According to optB88-vdW, a thin (001)-oriented layer of intermetallic Rh₄Pd (t_film ≈ 14 Å, surface ∥ parent {110}_cubic) has a calculated energy band gap of 0.00 eV.

According to GGA-PBEsol, the neutral v(H) defect (site 1 of 3) in neptunium hydride (NpH₃) (P-3m1, trigonal) (48 atoms per supercell) has a mean outward relaxation of the nearest neighbours around the defect of 0.011 Å and a largest displacement of a host atom of 1.875 Å.

According to r²SCAN+SOC, the neutral Mg(Sc) defect in intermetallic MgY₂Sc (P4mm, tetragonal) (vs. pure elements, 32 atoms/cell) (remark: doubtful: it includes the strain energy of another functional's geometry) has an E_f of -0.05 eV.

According to GGA-PBEsol, intermetallic Mg₅In(100) surface (Amm2, orthorhombic) (9.7 Å thin film) has a specific surface energy of 0.76 J/m2.